Computed values

K2NaTa3O9 (space group P-3m1) was studied in HSE, where its computed Eg (direct) equals 3.867 eV.
Cs2AgPbF6 (space group Fm-3m) was studied in GGA-PBEsol (remark: without LO-TO splitting), where its top zone-centre optical mode equals 325 1/cm.